Simulation summary

When a nanosheet of rhombohedral BN (number of layers: 2) is calculated with rVV10 (remark: doubtful), the conduction band minimum below the vacuum level is 1.32 eV. In the lab, BN (cubic, F-43m) shows an electron affinity of -0.3 eV.
We ran DFT (r2SCAN) on the (10-10) surface of trigonal ZrTi2N3 in P-3m1 (t_film = 5.3 Å) and found that its surface energy γ is 2.75 J/m2.
When triclinic SnSiGeO6 in P1 is calculated with SevenNet-l3i5 (machine-learned potential), the compression modulus is 30 GPa.
When the (101) surface of Zr2Si in I4/mcm (6.2 Å film) is calculated with PET-OMat-S (machine-learned potential), the surface energy γ is 1.84 J/m2.
When a sheet of InGa3Se4 in Cm (2 layers) is calculated with HSE06@PBE, the theoretical Eg (direct) is 2.093 eV.
When the neutral Cu interstitial in cubic K2MgZnF6 in Fm-3m (30 atoms/cell) is calculated with DFT (PBE) (remark: doubtful), the total magnetic moment per cell is 0.999 Bohr magnetons and the maximum spin magnetic moment on a single atom is 0.280 Bohr magnetons.
We ran DFT (r2SCAN) on Y incorporated on the Mg sublattice in trigonal MgZn3O4 in P3m1 (1-in-4 replacement) and found that its substitution energy E_sub is -0.26 eV.
When the (0 1 0) surface of orthorhombic LaTaO4 in Cmc2_1 (t_film = 22.0 Å) is calculated with DFT (PBEsol), the ionization potential is 6.31 eV.
When orthorhombic PtPdSi2 in Pmn2_1 is calculated with LAK, the D(E) averaged from about 0.4 eV below to about 0.4 eV above EF is 0.232 states/eV per atom.
We ran DFT (r2SCAN) on orthorhombic Ba2SnPbZr4O12 in Amm2 (remark: doubtful: the cell and its end members may not have kept one structure) and found that its energy of mixing ΔE_mix (reference states: BaPbZr2O6 and BaSnZr2O6, both in space group Pmm2) is -3.343 meV/atom.
When the (10-10) surface of SnGe in P-3m1 (3.7 Å film, hydrogen-capped) is calculated with rev-vdW-DF2, the theoretical band gap is 0.42 eV.
When the (1 1 0) surface of tetragonal LaVO4 (t_film = 5.3 Å) is calculated with DFT-LDA, the ionization potential is 7.34 eV.
When a (10-10)-oriented slab of GaSb (thickness t ≈ 11 Å) is calculated with HSE06@PBE, the conduction band minimum below the vacuum level is 3.80 eV.
We ran DFT (PBE) on the (0 1 0) surface of orthorhombic ZrTiSi2 in Pmc2_1 (t_film = 10.4 Å) and found that its nearest-neighbor distance averaged over all atoms is 2.525 Å, its z_max − z_min of the slab's atomic positions is 9.324 Å and its shortest interatomic distance d_min is 2.387 Å.
When rhombohedral BiSbI6 in R3 is calculated with hybrid DFT (HSE06), the theoretical Eg (direct) is 2.740 eV.
When the (100) surface of IrPtGe2 in Pmn21 (7.4 Å film) is calculated with rev-vdW-DF2 (remark: doubtful: it includes the strain energy of another functional's geometry), the surface energy γ is 1.71 J/m2.
We ran DFT (r2SCAN) on Mg2BiSb3O12 in Cmm2 and found that its cell parameter a is 6.646 Å, its unit cell dimension b is 6.674 Å and its length of lattice vector c is 9.397 Å.
We ran DFT (PBE) on the (1 1 1) surface of cubic Ta3Cu in Pm-3m (t_film = 4.6 Å) and found that its E_vac − EF is 4.50 eV.
When orthorhombic BaI2 in Pnma is calculated with HSE06@PBE, the theoretical band gap is 4.41 eV.
We ran r2SCAN+rVV10 on Cl incorporated on the O sublattice (site 2 of 2) in tetragonal HfZrGe2O8 in I-4 (1-in-16 replacement) and found that its theoretical width of the largest electronic gap close to EF is 3.604 eV and its theoretical ε(lowest unoccupied) − ε(highest occupied) is 0.000 eV.
We ran HSE06@PBE on In2AlP3 in P3m1 and found that its theoretical Eg (direct) is 2.015 eV.
When trigonal Al3GaN2P2 in P3m1 is calculated with PET-OMAD-S (machine-learned potential), the shear modulus (VRH average) is 43.85 GPa, the modulus of elasticity (Hill average) is 116.0 GPa, the elastic stiffness coefficient c11 is 155.4 GPa, the elastic stiffness coefficient c12 is 74.16 GPa, the elastic stiffness coefficient c13 is 72.86 GPa and the elastic stiffness coefficient c33 is 255.2 GPa.
We ran DFT (PBE) on monoclinic WMoO4 in Cm and found that its theoretical Eg (direct) is 1.358 eV.
When trigonal AuCuSn2 in P-3m1 is calculated with WC, the D(E) averaged from about 0.2 eV below to about 0.2 eV above EF is 0.323 states/eV per atom and the average vF is 11.53 10⁵ m/s.